zinc-blende ZnS, Ag–vacancy defect pair (Ag_Zn–Vac_Zn), charge -1, atom: S with 1 S at 2.15 Å and 2 Zn at 2.38 Å, 1.8 Å from the defect | HSE06 ΔSCF on r²SCAN geometries (remark: such values missed their lab check, which had only other elements) | S 2p XPS chemical shift relative to the defect-free host: 0.43 eV